Simulation summary

We ran DFT-r2SCAN on Sr4OF6 (space group P42/nmc) and found that its rms displacement along one axis at 298 K (Sr) is 0.087 Å, its rms displacement along one axis at 298 K (O) is 0.094 Å and its rms displacement along one axis at 298 K (F) is 0.107 Å.

We ran DFT-r2SCAN on Sc2C (space group P-3m1) and found that its rms displacement along one axis at 298 K (Sc) is 0.076 Å and its rms displacement along one axis at 298 K (C) is 0.081 Å.

When inverse spinel SnZn2O4 (space group P4122) is calculated with DFT-r2SCAN, the rms displacement along one axis at 298 K (Zn) is 0.078 Å, the rms displacement along one axis at 298 K (Sn) is 0.062 Å and the rms displacement along one axis at 298 K (O) is 0.075 Å.

When PaK2F7 (space group C2/c) is calculated with DFT-r2SCAN, the rms displacement along one axis at 298 K (K) is 0.147 Å, the rms displacement along one axis at 298 K (Pa) is 0.100 Å and the rms displacement along one axis at 298 K (F) is 0.147 Å.

When SrCa3Si2 (space group Pmc21) is calculated with DFT-r2SCAN, the rms displacement along one axis at 298 K (Sr) is 0.114 Å, the rms displacement along one axis at 298 K (Ca) is 0.117 Å and the rms displacement along one axis at 298 K (Si) is 0.106 Å.

When VSbO4 (space group I41md) is calculated with DFT-r2SCAN, the rms displacement along one axis at 298 K (V) is 0.056 Å, the rms displacement along one axis at 298 K (Sb) is 0.051 Å and the rms displacement along one axis at 298 K (O) is 0.070 Å.

When In8CoY2 (space group P4/mmm) is calculated with DFT-r2SCAN, the rms displacement along one axis at 298 K (Y) is 0.084 Å, the rms displacement along one axis at 298 K (Co) is 0.087 Å and the rms displacement along one axis at 298 K (In) is 0.097 Å.

When alpha-Al2O3 (space group R-3c) is calculated with DFT-r2SCAN, the rms displacement along one axis at 298 K (Al) is 0.053 Å and the rms displacement along one axis at 298 K (O) is 0.057 Å.

We ran r2SCAN+rVV10 on Mg3HgSe4 (space group P-43m) and found that its rms displacement along one axis at 298 K (Mg) is 0.134 Å, its rms displacement along one axis at 298 K (Hg) is 0.165 Å and its rms displacement along one axis at 298 K (Se) is 0.127 Å.

When BiIn2IrO8 (space group Cmmm) is calculated with DFT-r2SCAN, the rms displacement along one axis at 298 K (Bi) is 0.062 Å, the rms displacement along one axis at 298 K (In) is 0.065 Å, the rms displacement along one axis at 298 K (Ir) is 0.051 Å and the rms displacement along one axis at 298 K (O) is 0.085 Å.

When η-Ni3Ti is calculated with DFT-r2SCAN, the rms displacement along one axis at 298 K (Ti) is 0.065 Å and the rms displacement along one axis at 298 K (Ni) is 0.064 Å.

We ran DFT-r2SCAN on Zn7CaO8 (space group P3m1) and found that its rms displacement along one axis at 298 K (Ca) is 0.111 Å, its rms displacement along one axis at 298 K (Zn) is 0.091 Å and its rms displacement along one axis at 298 K (O) is 0.092 Å.

We ran r2SCAN+U on Ta2NiO6 (space group P321) and found that its rms displacement along one axis at 298 K (Ni) is 0.063 Å, its rms displacement along one axis at 298 K (Ta) is 0.054 Å and its rms displacement along one axis at 298 K (O) is 0.069 Å.

We ran r2SCAN+rVV10 on ZnBa2As2 (space group Ibam) and found that its rms displacement along one axis at 298 K (Ba) is 0.111 Å, its rms displacement along one axis at 298 K (Zn) is 0.109 Å and its rms displacement along one axis at 298 K (As) is 0.104 Å.

We ran DFT-r2SCAN on Cu7LaO12 (space group Im-3) and found that its rms displacement along one axis at 298 K (La) is 0.059 Å, its rms displacement along one axis at 298 K (Cu) is 0.058 Å and its rms displacement along one axis at 298 K (O) is 0.071 Å.

We ran DFT-r2SCAN on Pd2Zr4N (space group Fd-3m) and found that its rms displacement along one axis at 298 K (Zr) is 0.074 Å, its rms displacement along one axis at 298 K (Pd) is 0.096 Å and its rms displacement along one axis at 298 K (N) is 0.073 Å.

We ran DFT-r2SCAN on zinc-blende ZnS and found that its rms displacement along one axis at 298 K (Zn) is 0.102 Å and its rms displacement along one axis at 298 K (S) is 0.089 Å.

We ran r2SCAN+U on perovskite KNiF3 (space group Pm-3m) and found that its rms displacement along one axis at 298 K (K) is 0.112 Å, its rms displacement along one axis at 298 K (Ni) is 0.069 Å and its rms displacement along one axis at 298 K (F) is 0.111 Å.

When β-Er2Si2O7 is calculated with DFT-r2SCAN, the rms displacement along one axis at 298 K (Er) is 0.066 Å, the rms displacement along one axis at 298 K (Si) is 0.063 Å and the rms displacement along one axis at 298 K (O) is 0.088 Å.

When zircon-type VGdO4 is calculated with DFT-r2SCAN, the rms displacement along one axis at 298 K (Gd) is 0.070 Å, the rms displacement along one axis at 298 K (V) is 0.068 Å and the rms displacement along one axis at 298 K (O) is 0.098 Å.

When Ag2HgI4 (space group I-4) is calculated with r2SCAN+rVV10, the rms displacement along one axis at 298 K (Ag) is 0.239 Å, the rms displacement along one axis at 298 K (Hg) is 0.211 Å and the rms displacement along one axis at 298 K (I) is 0.189 Å.

When orthorhombic Ca2Ge is calculated with DFT-r2SCAN, the rms displacement along one axis at 298 K (Ca) is 0.118 Å and the rms displacement along one axis at 298 K (Ge) is 0.107 Å.

When CaBa2Se3 (space group P-3m1) is calculated with r2SCAN+rVV10, the rms displacement along one axis at 298 K (Ba) is 0.098 Å, the rms displacement along one axis at 298 K (Ca) is 0.105 Å and the rms displacement along one axis at 298 K (Se) is 0.100 Å.

We ran DFT-r2SCAN on Re2LuBa4O12 (space group R-3m) and found that its rms displacement along one axis at 298 K (Ba) is 0.088 Å, its rms displacement along one axis at 298 K (Lu) is 0.060 Å, its rms displacement along one axis at 298 K (Re) is 0.058 Å and its rms displacement along one axis at 298 K (O) is 0.096 Å.

We ran DFT-r2SCAN on MnLiSb (space group P4/nmm) and found that its rms displacement along one axis at 298 K (Li) is 0.146 Å, its rms displacement along one axis at 298 K (Mn) is 0.112 Å and its rms displacement along one axis at 298 K (Sb) is 0.104 Å.

We ran r2SCAN+U on MoKCs2F6 (space group Fm-3m) and found that its rms displacement along one axis at 298 K (Cs) is 0.146 Å, its rms displacement along one axis at 298 K (K) is 0.109 Å, its rms displacement along one axis at 298 K (Mo) is 0.094 Å and its rms displacement along one axis at 298 K (F) is 0.183 Å.

We ran DFT-r2SCAN on RbYO2 (space group R-3m) and found that its rms displacement along one axis at 298 K (Rb) is 0.106 Å, its rms displacement along one axis at 298 K (Y) is 0.067 Å and its rms displacement along one axis at 298 K (O) is 0.081 Å.

When Nb5Ba2O9 (space group P4/mmm) is calculated with DFT-r2SCAN, the rms displacement along one axis at 298 K (Ba) is 0.078 Å, the rms displacement along one axis at 298 K (Nb) is 0.052 Å and the rms displacement along one axis at 298 K (O) is 0.073 Å.

When Ni6O7 (space group P-1) is calculated with r2SCAN+U, the rms displacement along one axis at 298 K (Ni) is 0.061 Å and the rms displacement along one axis at 298 K (O) is 0.070 Å.

When MgCuYSe3 (space group P21/m) is calculated with DFT-r2SCAN, the rms displacement along one axis at 298 K (Y) is 0.093 Å, the rms displacement along one axis at 298 K (Cu) is 0.119 Å, the rms displacement along one axis at 298 K (Mg) is 0.110 Å and the rms displacement along one axis at 298 K (Se) is 0.093 Å.

We ran DFT-r2SCAN on BaSiP2O8 (space group C2/m) and found that its rms displacement along one axis at 298 K (Ba) is 0.088 Å, its rms displacement along one axis at 298 K (Si) is 0.062 Å, its rms displacement along one axis at 298 K (P) is 0.061 Å and its rms displacement along one axis at 298 K (O) is 0.085 Å.

When BaCe(CO3)2F (space group R-3m) is calculated with r2SCAN+U, the rms displacement along one axis at 298 K (Ba) is 0.126 Å, the rms displacement along one axis at 298 K (Ce) is 0.082 Å, the rms displacement along one axis at 298 K (C) is 0.086 Å, the rms displacement along one axis at 298 K (O) is 0.113 Å and the rms displacement along one axis at 298 K (F) is 0.183 Å.